DFT results

Calculations on trichloro(cyclopentadienyl)hafnium adsorbed on clean distorted cubic-phase TaN(100) (1.54 nm² surface unit cell) with optB88-vdW//r2SCAN+rVV10 (remark: not checked against measurements; a structure isn't fully relaxed; its electronic state is in doubt; the ideal slab's distortion is peculiar to this cell) yield an adsorption energy for molecular (undissociated) adsorption, negative if favorable of -3.31 eV.
With r2SCAN+rVV10, we obtain for tricarbonyl(trimethylenemethane)ruthenium adsorbed on TiN(111), with a full layer of NH in the places of the next N (0.93 nm² cell) (remark: not checked against measurements) an adsorption energy for molecular (undissociated) adsorption, negative if favorable of -0.51 eV.
With HSE06-D3(BJ)//r2SCAN+rVV10, we obtain for (1-ethyl-1,4-cyclohexadiene)(ethylbenzene)ruthenium adsorbed on α-cristobalite SiO2(101) with 4.9 single silanols per nm² (1.63 nm² cell) (remark: not checked against measurements) an adsorption energy for molecular (undissociated) adsorption, negative if favorable of -1.07 eV.
With ωB97M-V//r2SCAN+rVV10, we obtain for bis(ethylcyclopentadienyl)ruthenium adsorbed on a full inhibitor layer of aniline (bound by aniline + OH* → C6H6N* + H2O; 4.6 per nm²) on hydroxylated monoclinic HfO2(-111), with 2.3 terminal OH and 2.3 bridging OH per nm² (1.31 nm² cell) (remark: not checked against measurements) an adsorption energy for molecular (undissociated) adsorption, negative if favorable of -0.73 eV.
With optB88-vdW//r2SCAN+rVV10, we obtain for MoCl5 adsorbed on a full inhibitor layer of butanethiol (bound by BuSH → C4H9S* + ½ H2; 5.0 per nm²) on molybdenum (110) surface with an ordered (2×1) oxygen adlayer in three-fold hollows at half-monolayer coverage (1.82 nm² surface unit cell) (remark: not checked against measurements; the adsorbed precursor is ionized, so this holds only at about one per cell) an adsorption energy for molecular (undissociated) adsorption, negative if favorable of -1.56 eV.
With optB88-vdW//r2SCAN+rVV10, we obtain for bis(acetylacetonato)dicarbonylruthenium adsorbed on a full inhibitor layer of aniline (bound by aniline → C6H6N* + ½ H2; 5.4 per nm²) on clean Cu(111) (1.48 nm² surface unit cell) (remark: not checked against measurements) an adsorption energy for molecular (undissociated) adsorption, negative if favorable of -0.71 eV.
Calculations on bis(acetylacetonato)dioxomolybdenum adsorbed on a full inhibitor layer of aniline (bound by aniline + OH* → C6H6N* + H2O; 4.5 per nm²) on amorphous Al₂O₃ surface with an OH density of 7.2 nm⁻² (1.11 nm² surface unit cell) with r2SCAN+rVV10 (remark: not checked against measurements; crowded by its periodic images; one patch of a glass that a learned potential made; the slab has a lower form) yield an adsorption energy for molecular (undissociated) adsorption, negative if favorable of -0.83 eV.
Calculations on (cyclopentadienyl)tris(dimethylamido)hafnium adsorbed on Si0.5Ge0.5(100)-(2×1), with one H on each dimer atom (1.22 nm² cell) with HSE06-D3(BJ)//r2SCAN+rVV10 (remark: not checked against measurements; one random arrangement of the alloy) yield an adsorption energy for molecular (undissociated) adsorption, negative if favorable of -0.83 eV.
Calculations on tetrakis(dimethylamido)hafnium adsorbed on a full inhibitor layer of (dimethylamino)trimethylsilane (bound by SiMe3(NMe2) + H* → SiC3H9* + C2H7N; 2.8 per nm²) on OH-covered wurtzite CoO(0001) (5.7 bridging OH/nm²) as a model for the native oxide on Co (1.40 nm² surface unit cell) with HSE06-D3(BJ)//r2SCAN+rVV10 (remark: not checked against measurements) yield an adsorption energy for molecular (undissociated) adsorption, negative if favorable of -0.64 eV.
Calculations on HfCl4 adsorbed on a full inhibitor layer of butanethiol (bound by BuSH + OH* → C4H9S* + H2O; 5.5 per nm²), less one molecule per cell, on (0001)-oriented wurtzite ZnO with a hydroxyl-terminated surface carrying 5.6 bridged OH groups/nm² (1.44 nm² surface unit cell) with optB88-vdW//r2SCAN+rVV10 (remark: not checked against measurements; includes a rearrangement of the surface; the polar slab has an unscreened field) yield an adsorption energy for molecular (undissociated) adsorption, negative if favorable of -0.64 eV.
Calculations on Mo(CO)6 adsorbed on a full inhibitor layer of aniline (bound by aniline → C6H6N* + ½ H2; 2.7 per nm²) on clean W(110) (1.48 nm² surface unit cell) with optB88-vdW//r2SCAN+rVV10 (remark: not checked against measurements) yield an adsorption energy for molecular (undissociated) adsorption, negative if favorable of -0.71 eV.
With optB88-vdW//r2SCAN+rVV10, we obtain for H2 adsorbed on amorphous Ta2O5 with 4.7 OH per nm², carrying the product of O-H* + Ru(acac)2(CO)2 → O-Ru(acac)(CO)2* + Hacac (1.27 nm² surface unit cell) (remark: not checked against measurements; one patch of a glass that a learned potential made; the precursor's own reaction is doubtful; the reference surface relaxed to a lower form; the slab has a lower form) an adsorption energy for molecular (undissociated) adsorption, negative if favorable of -0.12 eV.
With optB88-vdW//r2SCAN+rVV10, we obtain for H2 adsorbed on AlN(0001), with NH2 on three in four of the top Al atoms and NH3 on the rest, carrying the product of Mo(PhEt)2 → Mo(PhEt)* + PhEt (1.00 nm² surface unit cell) (remark: not checked against measurements; its electronic state is in doubt; the polar slab has an unscreened field; the precursor's own reaction is doubtful) an adsorption energy for molecular (undissociated) adsorption, negative if favorable of -0.11 eV.
With rev-vdW-DF2//r2SCAN+rVV10, we obtain for MoCl5 adsorbed on a full inhibitor layer of ethanol (bound by EtOH + OH* → C2H5O* + H2O; 4.5 per nm²), less one molecule per cell, on hydroxylated monoclinic ZrO2(-111), with 4.5 bridging OH per nm² (1.33 nm² cell) (remark: not checked against measurements; includes a rearrangement of the surface) an adsorption energy for molecular (undissociated) adsorption, negative if favorable of -1.49 eV.
Calculations on tetrakis(dimethylamido)hafnium adsorbed on a full inhibitor layer of 1,2-ethanedithiol (bound by ethanedithiol → C2H5S2* + ½ H2; 3.2 per nm²), less one molecule per cell, on clean Ru(0001) (1.57 nm² surface unit cell) with rev-vdW-DF2//r2SCAN+rVV10 (remark: not checked against measurements) yield an adsorption energy for molecular (undissociated) adsorption, negative if favorable of -0.96 eV.
Calculations on HfCl4 adsorbed on a full inhibitor layer of phenol (bound by phenol → C6H5O* + H*; 1.7 per nm²), less one molecule per cell, on NH₂/NH-terminated amorphous Si₃N₄ (4.3 NH₂/nm², 4.3 NH/nm²) (1.16 nm² surface unit cell) with ωB97M-V//r2SCAN+rVV10 (remark: not checked against measurements; one patch of a glass that a learned potential made; the slab has a lower form) yield an adsorption energy for molecular (undissociated) adsorption, negative if favorable of -2.14 eV.
Calculations on MoCl5 adsorbed on a full inhibitor layer of (dimethylamino)trimethylsilane (bound by SiMe3(NMe2) → SiC5H14N* + ½ H2; 0.9 per nm²) on adsorbate-free (010) face of NiSi (Miller indices referred to the Pnma cell with b shortest) (1.13 nm² surface unit cell) with rev-vdW-DF2//r2SCAN+rVV10 (remark: not checked against measurements; includes a rearrangement of the surface; the slab has a lower form) yield an adsorption energy for molecular (undissociated) adsorption, negative if favorable of -3.36 eV.
Calculations on bis(cyclopentadienyl)ruthenium adsorbed on native-oxide model for ruthenium consisting of a disordered RuO₂ layer on Ru(0001) with 3.8 OH per square nanometre (1.57 nm² surface unit cell) with optB88-vdW//r2SCAN+rVV10 (remark: not checked against measurements; its electronic state is in doubt; one patch of a glass that a learned potential made) yield an adsorption energy for molecular (undissociated) adsorption, negative if favorable of -1.12 eV.
With rev-vdW-DF2//r2SCAN+rVV10, we obtain for H2 adsorbed on Cu2O(100) with 5.6 bridging OH per nm² (a model of copper's native oxide), carrying the product of Ru(cymene)(chd) → C16H21Ru* + H* (by C-H scission, and then H2O leaves to the gas, taking the surface's OH with it) (1.43 nm² cell) (remark: not checked against measurements; the precursor's own reaction is doubtful) an adsorption energy for molecular (undissociated) adsorption, negative if favorable of -0.10 eV.
With rev-vdW-DF2//r2SCAN+rVV10, we obtain for bis(ethylcyclopentadienyl)ruthenium adsorbed on a full inhibitor layer of trimethoxy(propyl)silane (bound by Si(nPr)(OMe)3 → SiC6H15O3* + ½ H2; 1.4 per nm²) on bare Co(0001) (1.47 nm² cell) (remark: not checked against measurements; the inhibitors move aside, over an unknown barrier) an adsorption energy for molecular (undissociated) adsorption, negative if favorable of -0.78 eV.
With rev-vdW-DF2//r2SCAN+rVV10, we obtain for MoCl5 adsorbed on a full inhibitor layer of butanethiol (bound by BuSH + OH* → C4H9S* + H2O; 5.8 per nm²), less one molecule per cell, on hydroxyl-covered hexagonal La₂O₃(0001) (OH coverage 10.0 nm⁻²) (1.20 nm² surface unit cell) (remark: not checked against measurements; the slab has a lower form; the surface has many forms, and lower ones may exist) an adsorption energy for molecular (undissociated) adsorption, negative if favorable of -0.75 eV.
With r2SCAN+rVV10, we obtain for MoO2Cl2 adsorbed on a full inhibitor layer of trimethoxy(propyl)silane (bound by Si(nPr)(OMe)3 + H* → SiC5H13O2* + CH4O; 2.0 per nm²) on amorphous WO₃ with an OH density of 4.1 nm⁻², as a model of native W oxide (1.46 nm² surface unit cell) (remark: not checked against measurements; one patch of a glass that a learned potential made) an adsorption energy for molecular (undissociated) adsorption, negative if favorable of -0.73 eV.
Calculations on tricarbonyl(trimethylenemethane)ruthenium adsorbed on a full inhibitor layer of butylphosphonic acid (bound by BuPO3H2 + OH* → PC4H10O3* + H2O; 3.4 per nm²), less one molecule per cell, on native oxide of molybdenum, modeled as amorphous MoO₃ with 4.1 OH per nm² (1.46 nm² surface unit cell) with rev-vdW-DF2//r2SCAN+rVV10 (remark: not checked against measurements; a structure isn't fully relaxed; one patch of a glass that a learned potential made; the reference layer relaxed to a lower form) yield an adsorption energy for molecular (undissociated) adsorption, negative if favorable of -0.55 eV.
With rev-vdW-DF2//r2SCAN+rVV10, we obtain for tricarbonyl(trimethylenemethane)ruthenium adsorbed on 4H-SiC(0001), with one H on each top Si atom (0.98 nm² cell) (remark: not checked against measurements; on the hexagonally stacked one of this polytype's two terraces) an adsorption energy for molecular (undissociated) adsorption, negative if favorable of -0.31 eV.
With rev-vdW-DF2//r2SCAN+rVV10, we obtain for H2 adsorbed on Si(100)-(2×1), with one H on each dimer atom, carrying the product of Ru(chd)(CO)3 → Ru(chd)(CO)2* + CO (1.18 nm² surface unit cell) (remark: not checked against measurements) an adsorption energy for molecular (undissociated) adsorption, negative if favorable of -0.06 eV.